DFT results

When a random distribution of Mo on the Ti sublattice of titanium disilicide (TiSi₂) (Fddd, #70) (6.2 per 100 lattice sites, or 19% of the Ti sites) is calculated with DFT (PBEsol), the closest Mo···Mo contact is 3.17 angstrom, the smallest separation between any molybdenum atom and its nearest titanium neighbour is 3.13 angstrom, the smallest separation between any molybdenum atom and its nearest silicon neighbour is 2.52 angstrom, the closest Ti···Ti contact is 3.13 angstrom, the smallest separation between any titanium atom and its nearest silicon neighbour is 2.51 angstrom and the closest Si···Si contact is 2.48 angstrom.